Crystal & Symmetry & System & Method & Computed maximum gap around the Fermi energy [eV] & Computed HOMO-LUMO gap [eV] \\
\hline
GeSi2N4 & R3m & neutral N vacancy (site 1 of 4), 28-atom cell & LDA & 1.095 & 0.000 \\